Cu1 F1 O1 [C2/m, no. 12] by r2SCAN (remark: doubtful) → volume 11.9 Å³ per atom
Au3 Co1 In4 [P-3m1, no. 164] by PET-OMat-S (machine-learned potential) → volume 21.9 Å³ per atom